| Formula | Case | Method | Remark | Result |
|---|---|---|---|---|
| near-interface oxygen vacancy in the Al2O3/In-terminated InP(001) stack | 3.3 Å into the amorphous Al2O3 from interface 2, the lower cation-terminated (001) face of InP against Al2O3, at a site bonded to 3 Al | HSE06 hybrid DFT | one site in one model; one charge is only metastable; a nearby site is lower; a lower state of another sort isn't counted; includes a wider rearrangement of the stack; a lower structure may be missing; this method missed its lab check | (+2/+1) charge transition level above the VBM of InP 2.14 eV; thermodynamic transition level (+2/+1), energy below the conduction band edge of InP -0.82 eV; thermodynamic transition level ε(+2/+1) relative to the valence band maximum of amorphous Al2O3 3.60 eV; E_CBM(a-Al2O3) − ε(+2/+1) 1.83 eV; (+2/0) charge transition level above the VBM of InP 1.55 eV; thermodynamic transition level (+2/0), energy below the conduction band edge of InP -0.23 eV |
| P vacancy near the HfO2/InP(001) (In-terminated) interface | 4.9 Å into the InP from interface 2, the lower cation-terminated (001) face of InP against HfO2, at a site bonded to 4 In | HSE06 hybrid DFT | one site in one model; a metastable level; this method missed its lab check | (+1/0) charge transition level above the VBM of InP 1.05 eV; thermodynamic transition level (+1/0), energy below the conduction band edge of InP 0.27 eV; thermodynamic transition level ε(+1/0) relative to the valence band maximum of amorphous HfO2 2.58 eV; E_CBM(a-HfO2) − ε(+1/0) 2.98 eV; (0/-1) charge transition level above the VBM of InP 0.72 eV; thermodynamic transition level (0/-1), energy below the conduction band edge of InP 0.60 eV |